Q: What does r²SCAN+rVV10 give for the reaction O-H* + SiH2I2 → O-SiHI2* + H2 (first ligand exchange) on amorphous SiO2 with 4.1 OH per nm² (1.45 nm² cell) (remark: one patch of a glass that a learned potential made)?
A: The lower bound on the transition state's imaginary frequency is 747 cm-1.